Formula  Symmetry  System  Theory  Result
MnCo6In5  Cmmm, no. 65  -  DFT-r2SCAN  free-carrier plasma frequency 3.12 eV; root-mean-square Fermi velocity 3.41 ×10⁵ m/s; interconnect figure of merit ρλ 18.6 ×10⁻¹⁶ Ω m²; min. plasma freq. 2.42 eV; maximum plasma frequency 4.09 eV; resistivity × MFP along the best axis 11.2 ×10⁻¹⁶ Ω m²
FrK2H3  P-3m1, no. 164  -  r2SCAN+rVV10 shifted to the HSE06 gap  direct absorption edge (α = 1 μm⁻¹) 3.34 eV; calculated absorption onset energy minus bandgap 0.08 eV; direct absorption edge (α = 10 μm⁻¹) 4.09 eV; α_dir(589 nm) 0.00 per μm; maximum theoretical PV efficiency for a 0.5-micrometer-thick absorber (direct absorption only) 2.1 %
CaIrSb2  P4/nmm, no. 129  193Ir Mössbauer spectroscopy  DFT-r2SCAN  isomer shift at Ir nuclei with respect to a metallic Ir absorber -0.93 mm/s
Rh2AgGa2  P4/mbm  -  DFT-r2SCAN  L* 77; CIELAB a* 2; b* (CIELAB color) 16; CIE 1976 a,b chroma 16
VIr2Pt  P4/mmm  -  DFT-r2SCAN  real part of the dielectric function at 633 nm 8.3; imaginary relative permittivity (2nk) at 633 nm 53
Y3Ga9Al2  Immm, no. 71  -  DFT-r2SCAN  calculated energy gap 0.00 eV
Na2BaMnI6  R3, no. 146  -  r2SCAN+U+rVV10  conduction-band density-of-states effective mass 4.5 m0; effective density of states in the conduction band at 300 K 2.4e+20 cm⁻³; energy offset of the next same-spin conduction band 0.07 eV; hole effective mass 11 m0; m*_DOS,h 13 m0; NV (300 K) 1.2e+21 cm⁻³
Na2SrGeS4  R3c, no. 161  -  DFT-r2SCAN  B0 32 GPa
Ti3V3Pt2  R32  -  DFT-r2SCAN  free-carrier plasma frequency 2.06 eV; root-mean-square Fermi velocity 1.83 ×10⁵ m/s; interconnect figure of merit ρλ 22.8 ×10⁻¹⁶ Ω m²; min. plasma freq. 2.03 eV; maximum plasma frequency 2.08 eV; resistivity × MFP along the best axis 22.4 ×10⁻¹⁶ Ω m²
Pd8Zn2Al  C2/m, no. 12  -  DFT-r2SCAN  C44 69.7 GPa; C55 29.8 GPa; C66 70.9 GPa; C15 -25.7 GPa; C25 1.9 GPa; C35 21.0 GPa
Ag7AlF12  P-1  -  DFT-HSE06  calculated energy gap 1.19 eV
Nd2B8O15  P2/c, no. 13  -  DFT-r2SCAN  energy separation ΔE to the next valence band 0.10 eV